Calculated properties

non-crystalline Si3N4 with surface concentrations [NH2] = 4.3 nm⁻² and [NH] = 4.3 nm⁻², etch step (*N)3SiF + HF(g) + NH3(g) → (*N)2SiF2 + *NH + NH3(g) (HF breaking the Si-N back bond, with NH3 as the proton's relay), reacting Si: initial d(Si-F) = 1.61 Å, d(Si-N) = 1.74, 1.74, 1.75 Å, 1.74 Å bond broken, 1.16 nm² supercell
functional: transition-state theory on r2SCAN+rVV10
remark: this method missed its lab check on barriers; a higher saddle may lie on the way; its edge-sharing tetrahedra may be unusually reactive; one patch of a glass that a learned potential made; one site of one small amorphous model; the surface is metastable, as it has a lower form
log10 of the rate constant in s⁻¹ for passage from the adsorbed state through the TS at 25 °C: -23.9
log10 of the rate constant in s⁻¹ for passage from the adsorbed state through the TS at 250 °C: -8.5
log10 of the rate constant in s⁻¹ for passage from the adsorbed state through the TS at 600 °C: -0.3

fcc Cu(110) with one adsorbed Ti atom per cell, 108 Å² surface cell
functional: r2SCAN + Boltzmann transport
remark: this method missed its lab check; a lower electronic state was found but not used
complement of the specularity parameter, 1 - p (0 for specular scattering): 0.481
surface-scattering contribution to the resistivity–thickness product per surface, thick-film limit, averaged over current directions: 6.33 μΩ cm nm
thickness-normalised excess resistivity Δρ·d for one surface of a thick film, current in the [1-10] direction: 5.03 μΩ cm nm
thickness-normalised excess resistivity Δρ·d for one surface of a thick film, current in the [001] direction: 7.63 μΩ cm nm
diffuse scattering cross section per defect: 40.3 Å²
ρt (defective) − ρt (clean), scaled to an areal defect density of 1 nm⁻²: 5.30 μΩ cm nm

breaking of the Si-N bond in a cluster model of SiCN, Si(CH3)(NH2)2-NHSiH3, on reaction with OH⁻ in the aqueous phase, associative pathway, 3 additional explicit waters, etchant concentration 1 mol/L
functional: ωB97M-V/SMD//B3LYP-D4
remark: this method missed its lab check; ωB97M-V's Si-N barriers are far below those from measured etch rates
Gibbs free energy barrier at 25 °C (largest rise from the reactants or any preceding minimum): 73.7 kJ/mol
log10 of the pseudo-first-order Eyring rate constant per bond in s⁻¹ at 25 °C and 1 mol/L etchant: -0.1
decimal logarithm of the second-order Eyring rate coefficient per bond in dm³ mol⁻¹ s⁻¹ at 25 °C and infinite dilution: -0.1

7L MoS2 (AbA BcB CaC AbA BcB CaC AbA), site letters run upward through the stack, cations lowercase and anions uppercase
functional: rev-vdW-DF2
remark: not checked against measurements
computed E_gap: 0.8 eV

In-Ga-Zn oxide (amorphous, 2:1:1 metal atomic ratio), O atom (bonded to 2 In, 1 Ga and 1 Zn; 3.07 Å from the defect) at interstitial H (charge -1; as H on metal; nearest metals In at 1.8 Å, In at 1.9 Å, Ga at 2.8 Å, In at 3.4 Å and Ga at 3.5 Å)
functional: r2SCAN
remark: such values missed their lab check; a learned potential made the glass; usually not the lowest form at this charge
oxygen-17 quadrupolar coupling C_Q: 2.63 MHz
quadrupolar asymmetry parameter ηQ: 0.44

neutral Be atom interacting with a neutral Kr atom in vacuum, lowest state found, impact parameter b = 0, vs. Ecm
functional: scalar-relativistic r2SCAN
remark: not checked against measurements
distance of closest approach r0 at E = 1000 eV: 0.3338 Å
distance of closest approach r0 at E = 3000 eV: 0.1957 Å

4H-SiC (P63mc) with Ga on 0.781% of the Si sites (3.8×10²⁰ cm⁻³), periodic array of neutral dopants, site beside 4 C (hexagonal), at the undoped r2SCAN lattice, site symmetry 3m, no spin-orbit coupling
functional: TASK on r2SCAN geometries
remark: not checked against measurements; another form is close in energy, and other methods may prefer it
rms hole–defect scattering matrix element of the dopant multiplied by supercell volume Ω, for q = 0.31 Å⁻¹ at 0.06 eV from the valence band maximum: 110 eV Å³

α-quartz SiO2 (space group P3221), Ir_{Si}, charge -3, spin 1, about C1 symmetry, nucleus: Si with 4 O at 1.56 to 1.65 Å, 3.36 Å from the atom with the most spin
functional: r2SCAN on HSE06 geometries
remark: the ground state is unsure
spin density integrated over the atom's Voronoi cell: 0.012 electrons